DFT results

Crystal & Case & Functional & Remark & Core-level Sn 3d binding-energy shift (relative to Sn on C's site at charge 0) [eV] & Initial-state part of the Sn 3d shift (relative to Sn on C's site at charge 0) [eV] & Final-state (screening) part of the Sn 3d shift (relative to Sn on C's site at charge 0) [eV] \\
\hline
diamond (C) & O-Sn pair (O_C–Sn_C), charge +2, atom: Sn with 6 C at 1.87 to 2.57 Å and 1 O at 1.93 Å, part of the defect & r²SCAN ΔSCF & such values missed their lab check, which had only other elements; one k-point can split like atoms by about 0.3 eV & 2.76 & 2.62 & 0.14 \\